DFT results

## Ga₂OF₄(010) surface (P1̄, no. 2)
r2SCAN results
γ_surf: 0.66 J/m²

## Li4AgAuSb2 (P-4m2), (201) surface
r2SCAN results
γ_surf: 0.50 J/m²

## PbSnSe₂ (P2₁/c, no. 14), temperature: 300
r2SCAN+rVV10 results
c-axis κ_lat at 300 K from first-principles Boltzmann transport (r²SCAN): 1.31 W/m·K

## Ca4LaBiTe4 (I4/m)
r2SCAN results
theoretical smallest direct band-gap energy Eg,dir: 0.99 eV

## YScO₂Se (P3m1, no. 156)
r2SCAN results
net magnetic moment μ: 0.00 μB/atom

## V₅ReSi₂ (P4̄m2, no. 115)
r2SCAN results
volumetric mass density: 8.02 g cm⁻³
signed distance to the hull of all other phases (positive above): -40 meV per atom
atomisation energy per atom: 5.62 eV/atom
total DOS at the Fermi energy: 0.42 per eV per atom

## Ir2Ga2Si (P-3m1)
PBEsol results
theoretical E_gap: 0.00 eV

## MgTiSb₂F₁₂ (P3, no. 143)
r2SCAN+rVV10 results
net magnetic moment μ: 0.00 μB/atom

## Mg₂RuPtIn₂ (P4₂/nnm, no. 134)
r2SCAN results
net magnetic moment μ: 0.00 μB/atom

## triclinic IrTe2 (P-1)
r2SCAN+rVV10 results
volumetric mass density: 10.17 g cm⁻³
signed distance to the hull of all other phases (positive above): 32 meV per atom
atomisation energy per atom: 4.51 eV/atom
total DOS at the Fermi energy: 0.29 per eV per atom
experiment: IrTe2 (P-3m1): density = 10.3 g/cm³ (X-ray density)

## FeCoGe2 (P21), (201) surface
r2SCAN results
γ_surf: 1.27 J/m²

## Er₇In₉O₂₄ (R3̄, no. 148)
HSE06 results
remark: 4f levels left out
theoretical E_gap: 3.52 eV

## BeBr2 (P42/nmc), temperature: 300
Boltzmann equation in r2SCAN+rVV10 results
average lattice thermal conductivity at 300 K from the Boltzmann transport equation with r2SCAN: 11.50 W/m·K
300 K lattice thermal conductivity (LTC) in the lowest-κ direction from r2SCAN Boltzmann transport calculations: 0.82 W/m·K
maximum-to-minimum directional phonon thermal conductivity ratio at 300 K from vdW-corrected r²SCAN: 20.5
mean relative phonon linewidth at 300 K (dispersion-corrected r2SCAN): 1.0 %
coherence fraction κC/(κP + κC) at 300 K from r2SCAN BTE calculations: 1.00 %

## YZr₃N₄ (Pm3̄m, no. 221)
r2SCAN results
atomic volume: 12.6 Å^3/atom

## Ti₅ON₄ (C2/m, no. 12)
r2SCAN results
atomic volume: 9.6 Å^3/atom

## BaCa₂ (Fd3̄m, no. 227)
r2SCAN results
volumetric mass density: 2.26 g cm⁻³
atomisation energy per atom: 2.04 eV/atom